Calculated properties

DFT-HSE06 run on 4H-SiC, interstitial H atom paired with Ti replacing Si, lowest-energy configuration for each charge state (remark: not checked against measurements) finished: min eig(Pij), elastic dipole tensor, q = -1, EF − E_VBM = 0 (positive for expansion) = 10.7 eV, elastic dipole tensor, middle principal component, q = -1, EF at VBM, positive if the defect expands the lattice = 10.7 eV, largest eigenvalue of the defect force-dipole tensor at charge -1, with the Fermi level at the valence band edge (positive when the defect expands the lattice) = 12.7 eV
DD-r2SCAN run on hexagonal GaN, Ga self-interstitial paired with As replacing N, lowest-energy configuration for each charge state (remark: not checked against measurements) finished: min eig(Pij), elastic dipole tensor, q = +3, EF − E_VBM = 0 (positive for expansion) = 34.4 eV, elastic dipole tensor, middle principal component, q = +3, EF at VBM, positive if the defect expands the lattice = 42.8 eV, largest eigenvalue of the defect force-dipole tensor at charge +3, with the Fermi level at the valence band edge (positive when the defect expands the lattice) = 43.3 eV